1. oxidative attack of aqueous H2O2, together with NH3, on the Ge–Si bond of the SiGe model cluster GeH(OH)2-SiH3, extra explicit H2O: 3, etchant: 1 M and preassociated, oxidation: multistep: ωB97M-V/SMD//B3LYP-D4 (remark: this method missed its lab check) G_rel of the reactant complex (RC) at 25 °C, with the infinitely separated reactants set to zero 20.3 kJ/mol, Gibbs energy of activation for TS1 measured from the separated reactants (Si-O formation and H transfer, 25 °C) 48.6 kJ/mol, ΔG (separated reactants → intermediate, bond uncleaved, T = 25 °C) 40.3 kJ/mol, Gibbs energy of the second transition state relative to the separated reactants (Ge-O forms, Ge-Si breaks, O-O breaks and 2 H transfers, 25 °C) 53.3 kJ/mol, G_rel of the product complex (25 °C, reference: infinitely separated reactants) -431.2 kJ/mol
2. [CuI2(H2O)]⁻ in aqueous solution, distorted trigonal planar, singlet: B3LYP-D4/C-PCM with no outer waters length of the O–H bond to the most positive H atom 0.971 Å, E_ZPE 64.1 kJ/mol, copper coordination number (CN) 3